B2GP-PLYP-D3(BJ)//ωB97X-D3(BJ) run on gas-phase dissociative ionization e⁻ + Et2S2 → CH3CHSSCH2CH3 + H⁺ + 2 e⁻, parent molecule: diethyl disulfide (remark: not checked against measurements) finished: minimum energy thermochemically required for the reaction at 0 K = 17.48 eV
PBE0-D3(BJ)//ωB97X-D3(BJ) run on gas-phase ion-pair formation e⁻ + Sb(vinyl)2 → Sb(vinyl)⁺ + C2H3⁻ + e⁻ (remark: not checked against measurements) finished: minimum energy thermochemically required for the reaction at 0 K = 10.03 eV
B2GP-PLYP-D3(BJ)//ωB97X-D3(BJ) run on gas-phase ion-pair formation e⁻ + SiMe2(nBu) → SiMe2⁻ + nBu⁺ (rearranged) + e⁻ (remark: not checked against measurements) finished: minimum energy thermochemically required for the reaction at 0 K = 9.19 eV
r²SCAN-D4//ωB97X-D3(BJ) run on gas-phase dissociative electron attachment e⁻ + InH2(NEt2) → InH(NEt2)⁻ + H (remark: not checked against measurements) finished: minimum energy thermochemically required for the reaction at 0 K = 1.31 eV
B2GP-PLYP-D3(BJ)//ωB97X-D3(BJ) run on gas-phase dissociative ionization e⁻ + YMe2(OH) → YMe(OH)⁺ + CH3 + 2 e⁻ (remark: not checked against measurements) finished: minimum energy thermochemically required for the reaction at 0 K = 8.39 eV
r²SCAN-D4//ωB97X-D3(BJ) run on reaction RhOBr(g) + e⁻ → RhBr⁻(g) + O(g) (remark: not checked against measurements) finished: minimum energy thermochemically required for the reaction at 0 K = 2.61 eV
PBE0-D3(BJ)//ωB97X-D3(BJ) run on gas-phase ion-pair formation e⁻ + PCl2(OiPr) → PCl2⁻ + OiPr⁺ (rearranged) + e⁻ (remark: not checked against measurements) finished: minimum energy thermochemically required for the reaction at 0 K = 7.79 eV
PBE0-D3(BJ)//ωB97X-D3(BJ) run on gas-phase dissociative ionization e⁻ + TiCl3(StBu) → TiCl3 + StBu⁺ (rearranged) + 2 e⁻ (remark: not checked against measurements) finished: minimum energy thermochemically required for the reaction at 0 K = 9.01 eV
ωB97M-V//ωB97X-D3(BJ) run on gas-phase ion-pair formation e⁻ + GeMe(OH)3 → GeMe(OH)2⁺ + OH⁻ + e⁻ (remark: not checked against measurements) finished: minimum energy thermochemically required for the reaction at 0 K = 9.74 eV
ωB97M-V//ωB97X-D3(BJ) run on gas-phase PF₃⁺ formation via e⁻ + Co(CO)(NO)(PF₃) → Co(CO)(NO) + PF₃⁺ + 2e⁻ (remark: not checked against measurements; spin-contaminated) finished: minimum energy thermochemically required for the reaction at 0 K = 12.54 eV
B2GP-PLYP-D3(BJ)//ωB97X-D3(BJ) run on gas-phase dissociative ionization e⁻ + SnF4(py) → SnF4⁺ + pyridine + 2 e⁻, py: pyridine (remark: not checked against measurements) finished: minimum energy thermochemically required for the reaction at 0 K = 15.59 eV
ωB97M-V//ωB97X-D3(BJ) run on gas-phase ion-pair formation e⁻ + Ti(MeCp)I3 → Ti(MeCp)I2⁺ + I⁻ + e⁻ (remark: not checked against measurements) finished: minimum energy thermochemically required for the reaction at 0 K = 6.63 eV
r²SCAN-D4//ωB97X-D3(BJ) run on gas-phase ion-pair formation e⁻ + Rh(allyl)(CO) → Rh(allyl)⁻ + CO⁺ + e⁻ (remark: not checked against measurements) finished: minimum energy thermochemically required for the reaction at 0 K = 15.81 eV
PBE0-D3(BJ)//ωB97X-D3(BJ) run on gas-phase dissociative ionization e⁻ + ZnEt(SH) → ZnEt⁺ + SH + 2 e⁻ (remark: not checked against measurements) finished: minimum energy thermochemically required for the reaction at 0 K = 10.58 eV
CCSD(T)//ωB97X-D3(BJ) run on the gas-phase dissociative ionization e⁻ + C2H4 → C2H3 + H⁺ + 2 e⁻, parent molecule: ethylene finished: minimum energy thermochemically required for the reaction at 0 K = 18.30 eV
CCSD(T)//ωB97X-D3(BJ) run on gas-phase dissociative ionization e⁻ + BHMe2 → BMe2⁺ + H + 2 e⁻ (remark: not checked against measurements) finished: minimum energy thermochemically required for the reaction at 0 K = 10.49 eV
ωB97M-V//ωB97X-D3(BJ) run on dissociative ionization of gaseous Te(NH₂) by electron impact yielding Te⁺ + NH₂ + 2 e⁻ (remark: not checked against measurements) finished: minimum energy thermochemically required for the reaction at 0 K = 11.23 eV
r²SCAN-D4//ωB97X-D3(BJ) run on dissociative ionization of gaseous PH₂(SiH₃) into PH(SiH₃) + H⁺ + 2 e⁻ by electron impact (remark: not checked against measurements) finished: minimum energy thermochemically required for the reaction at 0 K = 16.93 eV
CCSD(T)//ωB97X-D3(BJ) run on the gas-phase dissociative electron attachment e⁻ + InH3(NMe3) → InH3⁻ + NMe3 (remark: not checked against measurements) finished: minimum energy thermochemically required for the reaction at 0 K = 0.44 eV
B2GP-PLYP-D3(BJ)//ωB97X-D3(BJ) run on gas-phase dissociative electron attachment e⁻ + Si(OtBu) → Si + OtBu⁻ (remark: not checked against measurements) finished: minimum energy thermochemically required for the reaction at 0 K = 2.81 eV
r²SCAN-D4//ωB97X-D3(BJ) run on reaction PI₂(g) + e⁻ → PI⁻(g) + I(g) (remark: not checked against measurements) finished: minimum energy thermochemically required for the reaction at 0 K = 0.73 eV
ωB97M-V//ωB97X-D3(BJ) run on the gas-phase dissociative electron attachment e⁻ + iPrNH2 → CH3CH(CH2)NH2 + H⁻, parent molecule: isopropylamine (remark: not checked against measurements) finished: minimum energy thermochemically required for the reaction at 0 K = 3.56 eV
B2GP-PLYP-D3(BJ)//ωB97X-D3(BJ) run on SbF₂⁺ formation from gas-phase SbHF₂ (e⁻ + SbHF₂ → SbF₂⁺ + H + 2e⁻) (remark: not checked against measurements) finished: minimum energy thermochemically required for the reaction at 0 K = 11.23 eV
B2GP-PLYP-D3(BJ)//ωB97X-D3(BJ) run on gas-phase ion-pair formation e⁻ + SiF3(dmae) → SiF2(dmae)⁺ + F⁻ + e⁻, dmae: 2-dimethylaminoethoxo (remark: not checked against measurements) finished: minimum energy thermochemically required for the reaction at 0 K = 8.16 eV
ωB97M-V//ωB97X-D3(BJ) run on the gas-phase dissociative ionization e⁻ + GaCl3(OH2) → GaCl2(OH2) + Cl⁺ + 2 e⁻ (remark: not checked against measurements) finished: minimum energy thermochemically required for the reaction at 0 K = 17.29 eV
B2GP-PLYP-D3(BJ)//ωB97X-D3(BJ) run on TeO⁺ formation from gas-phase TeOCl (e⁻ + TeOCl → TeO⁺ + Cl + 2e⁻) (remark: not checked against measurements) finished: minimum energy thermochemically required for the reaction at 0 K = 11.55 eV
PBE0-D3(BJ)//ωB97X-D3(BJ) run on gas-phase ion-pair formation e⁻ + GaMePh → GaMe⁺ + Ph⁻ + e⁻ (remark: not checked against measurements) finished: minimum energy thermochemically required for the reaction at 0 K = 8.68 eV
B2GP-PLYP-D3(BJ)//ωB97X-D3(BJ) run on gas-phase dissociative electron attachment e⁻ + GaMe2(OAc) → GaMe2⁻ + OAc (remark: not checked against measurements) finished: minimum energy thermochemically required for the reaction at 0 K = 4.10 eV
B2GP-PLYP-D3(BJ)//ωB97X-D3(BJ) run on the gas-phase dissociative ionization e⁻ + CuF2 → CuF + F⁺ + 2 e⁻ (remark: not checked against measurements) finished: minimum energy thermochemically required for the reaction at 0 K = 20.66 eV
r²SCAN-D4//ωB97X-D3(BJ) run on gas-phase negative ion formation via e⁻ + CH₂Cl → CHCl + H⁻ (remark: not checked against measurements; a ground state's spin is unsure) finished: minimum energy thermochemically required for the reaction at 0 K = 3.73 eV
PBE0-D3(BJ)//ωB97X-D3(BJ) run on dissociative ionization of gaseous Ta(CF₃)F₄ into Ta(CF₃)F₃ + F⁺ + 2 e⁻ by electron impact (remark: not checked against measurements) finished: minimum energy thermochemically required for the reaction at 0 K = 23.24 eV
CCSD(T)//ωB97X-D3(BJ) run on gas-phase negative ion formation via e⁻ + TaO₂H → TaO₂ + H⁻ (remark: not checked against measurements) finished: minimum energy thermochemically required for the reaction at 0 K = 2.30 eV